A lithium–nitrogen defect pair (Li_Mg–N_O) in MgO (Q = +3, S = 1/2, point group ~Cs) was studied in PBEsol on HSE06 geometries, where its summed spin population Σρ(Li) equals 0.03 electrons, its summed spin population Σρ(Mg) equals 0.03 electrons, its summed spin population Σρ(N) equals 0.52 electrons and its summed spin population Σρ(O) equals 0.41 electrons.
an O vacancy with Mg in place of Hf beside it near the interface of monoclinic HfO2(001) on amorphous SiO2 (0.2 Å from interface 1 in m-HfO2) was studied in TASK (remark: one site in one model; a metastable level in HSE06; the defect moves or rebonds away from this site; a nearby site is lower; a lower state of another sort isn't counted; involves a charge at which the stack's own anions bond to each other; the same calculation in HSE06 missed its lab check), where its trap energy above the monoclinic HfO2 valence band, +2/+1 transition equals 2.50 eV.
P on Ge's site next to a vacancy of Ge in diamond-cubic Ge in Fd-3m (at the measured lattice, charge 0, spin 1/2, about Cs symmetry, nucleus: Ge with 4 Ge at 2.44 to 2.49 Å, 5.86 Å from the atom with the most spin, mean of 2 alike) was studied in r2SCAN on HSE06 geometries (remark: probably depends on the cell's size; sensitive to the k-mesh; rough, as it's sensitive to the k-mesh; the isotropic part lacks core polarization), where its isotropic ⁷³Ge hyperfine constant equals -10.7 MHz and its ⁷³Ge dipolar hyperfine constant T (A∥ = a_iso + 2T) equals -2.23 MHz.
Within HISS, substitutional nitrogen (N_O) near the interface in an amorphous Al2O3-on-In3GaZn2O8 stack, both layers amorphous (site with 2 Ga and 1 Zn neighbors in amorphous In3GaZn2O8, 2.4 Å away from interface 1) (remark: one site in one model; the glass itself may hold the carrier; the same calculation in HSE06 missed its lab check) is found to have a Fermi level above the amorphous In3GaZn2O8 VBM at which charge states 0 and -1 have equal formation energy of 2.93 eV.
Within HSE06 hybrid DFT, lithium substituting for silicon in zircon (ZrSiO4) (remark: the carriers may be the host's own; a charge may not be stable) is found to have a highest stable charge q of 3 e.
the gas-phase reaction FeCp2 → FeCp + Cp was studied in a collision-limit estimate on CCSD(T)//PBE0-D3(BJ) (remark: not checked against measurements; a ground state's spin is unsure; a large T1 diagnostic), where its upper-limit estimate of log10(k_∞ / s⁻¹) at T = 200 °C equals -30.7.
gaseous ReOF5 (name: pentafluorooxorhenium) was studied in binary-encounter-Bethe (BEB) theory on G0W0 levels//ωB97X-D3(BJ) (remark: not checked against measurements), where its rate coefficient for ionization by electron impact (Maxwell–Boltzmann distribution, k_BT_e = 2 eV) equals 2.4e-17 m³/s, its rate coefficient for ionization by electron impact (Maxwell–Boltzmann distribution, k_BT_e = 3 eV) equals 4.4e-16 m³/s, its rate coefficient for ionization by electron impact (Maxwell–Boltzmann distribution, k_BT_e = 5 eV) equals 5.4e-15 m³/s and its rate coefficient for ionization by electron impact (Maxwell–Boltzmann distribution, k_BT_e = 10 eV) equals 4.5e-14 m³/s.
diffusion of the interstitial O along the coincidence interface of Al-terminated θ-CuAl2(001) with Ta-terminated WC-type TaN(0001) (near-coincidence 3:15 cell, rotated through 15°, TaN layer under 0.1% and -3.7% in-plane strain) was studied in GGA-PBEsol (remark: the same calculation in r2SCAN missed its lab check; an idealized interface), where its diffusion barrier along [010] equals 1.79 eV, its diffusion barrier along [-100] equals 1.79 eV, its minimum migration barrier over directions, relative to the bulk value equals 0.61 eV and its migration barrier in the easiest direction minus the bulk's, plus the segregation energy equals -0.08 eV.
Within RPBE//rev-vdW-DF2, the reaction MoCp2Cl2* + H* → MoCpCl2* + CpH* on Mo(110) precovered with 11.4 H per nm² (1.75 nm² cell) (remark: an adsorbed state may be short-lived; only an estimate, as no saddle converged) is found to have an E_TS − E_IS, with the reactants adsorbed separately as the initial state of 1.38 eV.
Within HSE06 hybrid DFT, GeO2/Ge(001) interface with a nearby oxygen vacancy (1.9 Å into the amorphous GeO2 from interface 1, total charge 0, reaction: Ge-Ge + H2O → Ge-OH + H-Ge) (remark: one path at one site in one model; may include a change elsewhere in the stack; more than one step, with one saddle converged; the products have a lower arrangement; not checked against measurements) is found to have a reverse activation energy of 1.03 eV.
A Ga atom (bonded to 4 O; 3.33 Å from the defect) at an O vacancy holding two H (charge +2; as one H on metal and a hydroxyl; the missing O was bonded to 2 In and 1 Ga; nearest metals Ga at 1.9 Å, In at 2.3 Å, In at 2.4 Å, In at 3.4 Å and Ga at 3.5 Å) in amorphous In-Ga mixed oxide with a molar In-to-Ga ratio of 1:2 was studied in LAK on r2SCAN geometries (remark: such values missed their lab check; a learned potential made the glass; includes a lasting rearrangement of the glass), where its NQCC C_Q for Ga-71 equals 3.2 MHz.
Sodium at an interstitial site in InP (q = +1, defect density 1×10²⁰ cm⁻³, without phonon-carrier scattering) was studied in PBEsol (partly with r2SCAN force constants) + T-matrix and Boltzmann transport (remark: the same calculation in r2SCAN missed its lab check on dopants that give free carriers; the defect's scattering is probably a little low), where its relative lowering of the 300 K lattice thermal conductivity equals 44 % and its 1/κ_defective − 1/κ_pristine at room temperature equals 15 m K/kW.
A Hf atom (bonded to 1 H at 1.99 Å, 5 O at 2.07 to 2.31 Å and 1 N at 2.34 Å; bonded to the added H; 2.4 Å into the amorphous HfO2 from the electrode's outer plane) at interstitial H (1.6 Å into the amorphous HfO2 from the electrode's outer plane) in a stack of amorphous HfO2 sandwiched between TiN(001) electrodes was studied in r2SCAN ΔSCF (remark: atoms' shifts narrowly missed their lab check; one small model of the interface; the stack has a lower, rebuilt form; includes a wider rearrangement of the stack; atoms move off their sites; without the defect, a final state screened by an electron from the metal, up to 1 eV under the poorly screened one; a final state screened by an electron from the metal, up to 1 eV under the poorly screened one; the frozen core made Hf's shifts 21% too large in test molecules), where its Hf 4f chemical shift relative to the same atom in the absence of the defect equals 0.44 eV.
Mg on Hf's site next to N on O's site in HfZrO4 in Pc (polar orthorhombic phase, Hf and Zr in alternate (001) planes, charge +2, spin 1/2, on the O site with 2 Hf and 1 Zr at a mean 2.11 Å, about C1 symmetry, nucleus: Hf with 6 O at 2.06 to 2.24 Å and 1 N at 2.31 Å, 2.31 Å from the atom with the most spin) was studied in r2SCAN on HSE06 geometries (remark: the isotropic part lacks core polarization), where its A_iso(¹⁷⁷Hf) equals -10.7 MHz and its ¹⁷⁷Hf anisotropic hyperfine parameter b (A∥ = a + 2b) equals 0.87 MHz.
Lead substituting for silicon in β-Si3N4 in No. 176 (zero net charge) was studied in GGA-PBEsol (remark: its small supercell probably lowers the symmetry), where its nearest-neighbor Pb–N distance (3 N atoms) equals 2.04 Å, its Pb–N bond-stretching stiffness for each of the 3 N atoms closest to Pb equals 15.7 eV/Å², its Pb–N distance (4th nearest N atom) equals 2.07 Å and its Pb–N stretching force constant for the 4th nearest N atom equals 13.9 eV/Å².
A chlorine–tantalum defect pair (Cl_O–Ta_Zr) in monoclinic ZrO2 in No. 14 (charge -1, spin 1/2, on the O site with 3 Zr at a mean 2.09 Å, about C1 symmetry, nucleus: O with 3 Zr at 2.04 to 2.15 Å, 3.44 Å from the atom with the most spin) was studied in PBEsol on HSE06 geometries (remark: this charge is never the stable one; the sign means little, as η is near 1), where its ¹⁷O C_Q equals -0.41 MHz.